| Crystal | Case | Theory | Remark | Result |
|---|---|---|---|---|
| CH₃NHCH₂ on Ni-terminated delta-Ni₂Si(100) (axes b < a < c) | - | optB88-vdW//rev-vdW-DF2 | the same calculation in rev-vdW-DF2 missed its lab check | formation energy relative to CH₄(g), NH₃(g) and H₂(g) 1.16 eV |
| N on O's site in amorphous In-Zn oxide (In:Zn = 1:1) | at an O site originally bonded to Zn at 1.87 Å, Zn at 1.95 Å, In at 2.03 Å, Fermi level at the conduction band minimum, against ½N2 and ½O2 | DD-PBE0 | a learned potential made the glass; not checked against measurements, and a related check on crystals missed; a single hole may be bound too weakly; one site in one model | E^f (q = 0) 4.41 eV |
| oxygen interstitial defect in a-In-Zn-O, In/Zn = 5/1 | site relaxing to a peroxide at q = 0, d(O–In) = 2.16, 2.24 Å on the first O and 2.16, 2.28 Å on the second, EF = E_CBM, μ_O = ½E(O₂) | HISS | a learned potential made the glass; not checked against measurements, and a related check on crystals missed; a single hole may be bound too weakly; one site in one model; includes a lasting rearrangement of the glass | E^f (q = -1) 0.28 eV |
| a Ga vacancy near the interface of Al2O3 on GaN(0001) | 3.4 Å into the GaN from interface 1, the Ga face, (0001), of GaN against Al2O3, at a site bonded to 4 N, Fermi level at the VBM of GaN, against α-Ga | HISS | one site in one model; the defect moves or rebonds away from this site; includes a wider rearrangement of the stack; not converged with the cell's size; a hybrid's energy for a metal is a doubtful reference; not checked against measurements | defect formation energy E_f for q = +4 0.73 eV; defect formation energy E_f for q = +3 1.53 eV; defect formation energy E_f for q = +2 3.05 eV |
| Cl_i in low-density a-InGaZnO₄ (ρ = 5.24 g/cm³) | averaged across sites, EF at the CBM, relative to half the Cl₂ energy | HISS | a learned potential made the glass; not checked against measurements | E^f (q = -1) -1.87 eV |
| one F atom replacing one O atom in amorphous In-Zn oxide (In:Zn atomic ratio 1:2) | site: O, original bonds: Zn 1.88/1.92/1.94/2.12 Å, Fermi level: CBM, reference states: ½F₂ and ½O₂ | HSE | a learned potential made the glass; not checked against measurements; one site in one model | E^f (q = +1) -1.36 eV; E^f (q = -1) 1.17 eV |
| Si(CH₃)(N(C(CH₃)(NCH₃))(CH₃))* on Cu(111) | - | r²SCAN+rVV10//rev-vdW-DF2 | the same calculation in rev-vdW-DF2 missed its lab check | formation energy (gas-phase reference states: CH₄, NH₃, SiH₄, H₂) 3.83 eV |
| CH3CHCH adsorbed on N/Ti-terminated TiN(100) | - | rev-vdW-DF2 | this method missed its lab check | formation energy (reference species: CH₄(g), H₂(g)) 3.13 eV |